Calculated properties

Calculations on the (010) surface of CdZn3Te4 (Cm) (4.4 Å film) with r²SCAN yield a surface formation energy of 0.24 J/m^2.